{"formula": "monoclinic MgHf2S4", "sg": "C2/m, No. 12", "xc": "r²SCAN", "a [Å]": 13.90, "b [Å]": 3.567, "lattice constant c [Å]": 6.172, "theoretical density [g/cm^3]": 6.141, "avg. NN distance rNN [Å]": 2.549, "lattice angle β of the conventional cell [deg]": 115.8}
{"formula": "tetragonal Mg5Ag4Cu", "sg": "P4/mmm, No. 123", "xc": "r²SCAN", "a [Å]": 3.227, "lattice constant c [Å]": 16.77}